Computed values

Within one-shot HSE06 on r2SCAN+rVV10 orbitals and geometries, an unsupported (001) nanosheet comprising 6 cationic layers of antipolar Pbca-ZrO2 (indexed on a 10.1 × 5.3 × 5.1 Å cell, with 5 H2O taken up on each face per 53 Å² cell) (remark: this method missed its lab check; some molecules are loosely bound and turn easily; sensitive to the arrangement of H; the k-mesh can miss a band edge) is found to have an ionisation energy (from the bulk band edge, face with the higher vacuum level) of 7.35 eV and an ionisation energy (from the bulk band edge, face with the lower vacuum level) of 6.31 eV.
Within one-shot HSE06 on r2SCAN+rVV10 orbitals and geometries, a T-phase (P42/nmc) HfO2 (101) film with 5 layers of metal ions and vacuum on both sides (indexed on a 3.6 × 3.6 × 5.2 Å cell, with 1 × (3 O replaced by 2 N) on each face per 45 Å² cell) (remark: not checked against measurements; it may have no barrier to the lower form; only metastable; the k-mesh can miss a band edge) is found to have an ionisation energy (mean of both faces) of 6.41 eV, an electron affinity (mean of both faces) of 1.69 eV and a computed band gap (counting any surface states) of 4.72 eV.